Computed values

[LDA] C15 ZrZn2 [Fd-3m]: electronic DOS in a window of about ±0.2 eV centered on the Fermi energy = 1.231 states/eV per atom